{"compound": "Pd2BaPGe", "space_group": "P4mm", "method": "PET-MAD-S 1.6 (machine-learned potential)", "volume [Å³/atom]": 20}
{"compound": "Ag2FBr", "space_group": "P4/nmm", "method": "PET-MAD-S 1.6 (machine-learned potential)", "remark": "without LO-TO splitting", "highest zone-center phonon frequency [cm-1]": 387}
{"compound": "MgLaLuGe2", "space_group": "Cmmm", "method": "GGA-PBEsol", "density [g/cm³]": 7.036, "mean distance to the nearest neighbour [Å]": 2.783, "lattice constant a [Å]": 10.10, "lattice constant b [Å]": 10.51, "lattice constant c [Å]": 4.298, "mean distance from the La site to its 15 nearest neighbours [Å]": 3.410}
{"compound": "PdCuNi2Co2", "space_group": "P3m1", "system": "ε_[0001] = +1%, uniaxial", "method": "GGA-PBE", "lattice constant a [Å]": 2.572, "lattice constant c [Å]": 25.22, "density [g/cm³]": 9.317, "mean distance to the nearest neighbour [Å]": 2.497, "shortest distance from Cu to its first shell of neighbours [Å]": 2.568, "longest distance from Cu to its first shell of neighbours [Å]": 2.580}
{"compound": "titanium monosilicide", "space_group": "Cmmm", "system": "+1.5% (001) biaxial strain", "method": "PET-OMAD-S (machine-learned potential)", "energy relative to the unstrained cell [meV/atom]": 4.273, "mean in-plane stress, positive in tension [GPa]": 3.178}
{"compound": "BaSrRu2O6", "space_group": "P4/mmm", "method": "GGA-PBE", "lattice constant a [Å]": 4.006, "lattice constant c [Å]": 8.007, "density [g/cm³]": 6.759, "mean distance to the nearest neighbour [Å]": 2.158, "shortest distance from O to its first shell of neighbours [Å]": 1.978, "longest distance from O to its first shell of neighbours [Å]": 2.026}
{"compound": "GaInSc2Se6", "space_group": "R3", "system": "+1% (0001) biaxial strain", "method": "GGA-PBEsol", "lattice constant a [Å]": 6.785, "lattice constant c [Å]": 17.88, "density [g/cm³]": 5.229, "mean distance to the nearest neighbour [Å]": 2.629, "shortest distance from Se to its first shell of neighbours [Å]": 2.598, "longest distance from Se to its first shell of neighbours [Å]": 2.829}
{"compound": "NaFe4V3O12", "space_group": "P-1", "method": "PBE+U", "volume [Å³/atom]": 11}